First-principles data

A surface Cu atom (bonded to 8 Cu, and to O of the adsorbate; 0.1 Å above the adsorbate-free surface's top heavy atom; one of 4 alike) beside intact adsorbed O2 on pristine copper (100) substrate (surface coverage 0.99 nm⁻²) was studied in r2SCAN+rVV10, where its shortest bond length Cu-Cu equals 2.47 Å, its longest bond length Cu-Cu equals 2.65 Å and its bond length Cu-O (to the adsorbate) equals 1.94 Å.